Calculated properties

cubic NaCs2AsCl6 (Fm-3m) was studied in r2SCAN+rVV10, where its number of electrons in occupied 5p states per Cs atom equals 6.0, its band center ε_5p − E_VBM of occupied Cs states equals -6.49 eV, its number of electrons in occupied 4s states per As atom equals 2.0, its band center ε_4s − E_VBM of occupied As states equals -8.93 eV, its number of electrons in occupied 4p states per As atom equals 2.2 and its number of electrons in occupied 3p states per Cl atom equals 5.6. Within r2SCAN+rVV10, monoclinic BiSnInAu2 (C2/m) is found to have a number of electrons in occupied 6p states per Bi atom of 3.2 and a centre of gravity of the occupied Bi 6p states with respect to the Fermi energy of -3.05 eV. Within r2SCAN+U, Na2Mn2Fe(PO4)3 (C2) is found to have a number of electrons in occupied 3d states per Mn atom of 5.2, a band center ε_3d − E_VBM of occupied Mn states of -2.53 eV, a number of electrons in occupied 3d states per Fe atom of 5.6, a band center ε_3d − E_VBM of occupied Fe states of -7.42 eV, a number of electrons in occupied 3p states per P atom of 1.0 and a band center ε_3p − E_VBM of occupied P states of -6.67 eV. Within r²SCAN, orthorhombic Zn5Ti2Ge (Pbam) is found to have a number of electrons in occupied 4p states per Ge atom of 3.5 and a centre of gravity of the occupied Ge 4p states with respect to the Fermi energy of -3.68 eV. Within r²SCAN, tetragonal GaNi12Mn3 (P4/mmm) is found to have a number of electrons in occupied 3d states per Mn atom of 5.7, a centre of gravity of the occupied Mn 3d states with respect to the Fermi energy of -2.55 eV, a number of electrons in occupied 3d states per Ni atom of 8.8, a centre of gravity of the occupied Ni 3d states with respect to the Fermi energy of -2.10 eV, a number of electrons in occupied 4s states per Ga atom of 1.3 and a centre of gravity of the occupied Ga 4s states with respect to the Fermi energy of -7.57 eV. orthorhombic Co6MoNb (Pmm2) was studied in r²SCAN, where its number of electrons in occupied 4d states per Nb atom equals 4.5, its centre of gravity of the occupied Nb 4d states with respect to the Fermi energy equals -2.99 eV, its number of electrons in occupied 4d states per Mo atom equals 5.5, its centre of gravity of the occupied Mo 4d states with respect to the Fermi energy equals -3.05 eV, its number of electrons in occupied 3d states per Co atom equals 7.7 and its centre of gravity of the occupied Co 3d states with respect to the Fermi energy equals -2.60 eV. Within r2SCAN+U, Mn3O4(OH)2 (C2/m) is found to have a number of electrons in occupied 3d states per Mn atom of 4.9, a band center ε_3d − E_VBM of occupied Mn states of -3.91 eV, a number of electrons in occupied 2p states per O atom of 5.0, a band center ε_2p − E_VBM of occupied O states of -3.83 eV, a number of electrons in occupied 1s states per H atom of 0.3 and a band center ε_1s − E_VBM of occupied H states of -7.33 eV. Within r2SCAN+rVV10, monoclinic C6H12N2O8S3Zn (P21) is found to have a number of electrons in occupied 2p states per N atom of 3.3, a band center ε_2p − E_VBM of occupied N states of -4.46 eV, a number of electrons in occupied 1s states per H atom of 0.4, a band center ε_1s − E_VBM of occupied H states of -6.96 eV, a number of electrons in occupied 3d states per Zn atom of 10 and a band center ε_3d − E_VBM of occupied Zn states of -4.47 eV. Within r²SCAN, UScPt6 (P4/mmm) is found to have a number of electrons in occupied 5d states per Pt atom of 8.9 and a centre of gravity of the occupied Pt 5d states with respect to the Fermi energy of -3.48 eV. Within r2SCAN+rVV10, monoclinic Bi2Au2Ba (P21/m) is found to have a number of electrons in occupied 5p states per Ba atom of 6.0, a centre of gravity of the occupied Ba 5p states with respect to the Fermi energy of -14.11 eV, a number of electrons in occupied 5d states per Au atom of 9.7, a centre of gravity of the occupied Au 5d states with respect to the Fermi energy of -4.72 eV, a number of electrons in occupied 6s states per Bi atom of 1.9 and a centre of gravity of the occupied Bi 6s states with respect to the Fermi energy of -11.13 eV. monoclinic Sc2YLaS4 (P2/m) was studied in r²SCAN, where its number of electrons in occupied 5d states per La atom equals 2.3, its number of electrons in occupied 4f states per La atom equals 0.2, its centre of gravity of the occupied La 4f states with respect to the Fermi energy equals -2.62 eV, its number of electrons in occupied 4d states per Y atom equals 2.1, its number of electrons in occupied 3d states per Sc atom equals 1.9 and its centre of gravity of the occupied Sc 3d states with respect to the Fermi energy equals -3.44 eV. Within r²SCAN, cubic AlPdRhSc (F-43m) is found to have a number of electrons in occupied 3p states per Al atom of 2.3 and a centre of gravity of the occupied Al 3p states with respect to the Fermi energy of -3.44 eV. tetragonal V2CdO4 (I41/a) was studied in r2SCAN+U, where its number of electrons in occupied 4d states per Cd atom equals 9.9, its band center ε_4d − E_VBM of occupied Cd states equals -8.15 eV, its number of electrons in occupied 3d states per V atom equals 3.1, its band center ε_3d − E_VBM of occupied V states equals -2.29 eV, its number of electrons in occupied 2p states per O atom equals 5.1 and its band center ε_2p − E_VBM of occupied O states equals -4.25 eV. Within r²SCAN, hexagonal Zn4Sc3Ge2 (P-62m) is found to have a number of electrons in occupied 3d states per Sc atom of 2.1, a centre of gravity of the occupied Sc 3d states with respect to the Fermi energy of -2.27 eV, a number of electrons in occupied 3d states per Zn atom of 9.9, a centre of gravity of the occupied Zn 3d states with respect to the Fermi energy of -8.05 eV, a number of electrons in occupied 4s states per Ge atom of 1.5 and a centre of gravity of the occupied Ge 4s states with respect to the Fermi energy of -9.52 eV. Within r²SCAN, hexagonal Cu6La2Ba (P6/mmm) is found to have a number of electrons in occupied 5p states per Ba atom of 6.0, a centre of gravity of the occupied Ba 5p states with respect to the Fermi energy of -13.53 eV, a number of electrons in occupied 5d states per La atom of 2.4, a centre of gravity of the occupied La 5d states with respect to the Fermi energy of -2.23 eV, a number of electrons in occupied 4f states per La atom of 0.2 and a centre of gravity of the occupied La 4f states with respect to the Fermi energy of -1.95 eV. orthorhombic ordered K0.5Li0.5I (Cmcm) was studied in r2SCAN+rVV10, where its number of electrons in occupied 3p states per K atom equals 6.0, its band center ε_3p − E_VBM of occupied K states equals -12.73 eV, its number of electrons in occupied 5p states per I atom equals 5.7 and its band center ε_5p − E_VBM of occupied I states equals -1.07 eV. Within r²SCAN, hexagonal Sn6Mn6Sm (P6/mmm) is found to have a number of electrons in occupied 5p states per Sn atom of 3.0 and a centre of gravity of the occupied Sn 5p states with respect to the Fermi energy of -3.19 eV. Within r2SCAN+rVV10, orthorhombic GaInSr2Te5 (Cmc21) is found to have a number of electrons in occupied 5s states per Te atom of 1.8, a band center ε_5s − E_VBM of occupied Te states of -10.50 eV, a number of electrons in occupied 5p states per Te atom of 4.7 and a band center ε_5p − E_VBM of occupied Te states of -1.86 eV. Within r²SCAN, cubic InCu4Mg (F-43m) is found to have a number of electrons in occupied 3d states per Cu atom of 9.8, a centre of gravity of the occupied Cu 3d states with respect to the Fermi energy of -3.01 eV, a number of electrons in occupied 5s states per In atom of 1.4, a centre of gravity of the occupied In 5s states with respect to the Fermi energy of -5.93 eV, a number of electrons in occupied 5p states per In atom of 3.1 and a centre of gravity of the occupied In 5p states with respect to the Fermi energy of -3.26 eV. monoclinic Fe6O7F5 (Pm) was studied in r2SCAN+U, where its number of electrons in occupied 3d states per Fe atom equals 5.6, its band center ε_3d − E_VBM of occupied Fe states equals -5.63 eV, its number of electrons in occupied 2p states per O atom equals 5.1, its band center ε_2p − E_VBM of occupied O states equals -2.54 eV, its number of electrons in occupied 2p states per F atom equals 5.7 and its band center ε_2p − E_VBM of occupied F states equals -4.44 eV. orthorhombic VFr2S2 (Ibam) was studied in r2SCAN+rVV10, where its number of electrons in occupied 3d states per V atom equals 3.8, its band center ε_3d − E_VBM of occupied V states equals -1.58 eV, its number of electrons in occupied 3p states per S atom equals 5.1 and its band center ε_3p − E_VBM of occupied S states equals -3.72 eV. Within r2SCAN+U, monoclinic CrSrF4 (C2/c) is found to have a number of electrons in occupied 3d states per Cr atom of 4.3, a band center ε_3d − E_VBM of occupied Cr states of -1.17 eV, a number of electrons in occupied 2p states per F atom of 5.7 and a band center ε_2p − E_VBM of occupied F states of -5.24 eV. hexagonal Ga4Ca3Ge2 (P-62m) was studied in r²SCAN, where its number of electrons in occupied 4p states per Ge atom equals 3.5 and its centre of gravity of the occupied Ge 4p states with respect to the Fermi energy equals -2.47 eV. calcium ferrite-type Ti2NaO4 was studied in r2SCAN+U, where its number of electrons in occupied 3d states per Ti atom equals 2.0, its centre of gravity of the occupied Ti 3d states with respect to the Fermi energy equals -5.15 eV, its number of electrons in occupied 2p states per O atom equals 5.0 and its centre of gravity of the occupied O 2p states with respect to the Fermi energy equals -5.40 eV.